First-principles data

formula & symmetry & case & functional & result \\
\hline
B2 CoGa & Pm-3m & +3% biaxial strain in the (111) plane & N12-SX & electronic DOS in a window of about ±0.2 eV centered on the Fermi energy 0.259 states/eV per atom; Fermi velocity averaged over the Fermi surface 4.665 10⁵ m/s; E$_{strain}$ 23.39 meV atom⁻¹; average in-plane stress (tensile positive) 11.03 GPa \\
NbVB8 & C2/m & at 12 GPa & mTASK & electronic DOS in a window of about ±0.2 eV centered on the Fermi energy 0.264 states/eV per atom \\